DFT results

We ran HISS on Zr on Si's site next to Zr on Si's site in alpha-quartz SiO2 (space group P3221) (net spin 1 μB at charge +1 and 0 μB at charge 0) (remark: it has rearranged away from the named sites; the pair isn't bound at some charges; one vibration describes it poorly; from an extrapolated curve; such values missed their lab check) and found that its Huang Rhys factor (charge +1, from the geometry of charge 0) is 92. We ran HSE06 on a nitrogen-for-oxygen substitution adjacent to a silicon-for-gallium substitution (N(O)–Si(Ga)) in InGaZnO₄ (space group P2/m) (ordered cation arrangement, at the O site with 2 Ga and 2 Zn nearest neighbours, mean distance 2.03 Å, net magnetization 0 μB in charge state +2 and 1 μB in charge state +1, metastable structure in charge state +2) (remark: a lower electronic state was found; one vibration describes it poorly; such values missed their lab check) and found that its Huang Rhys factor (charge +2, from the geometry of charge +1) is 26, its effective phonon energy (charge +2, along the +2/+1 configuration coordinate) is 42 meV and its effective phonon energy (charge +1, along the +2/+1 configuration coordinate) is 32 meV.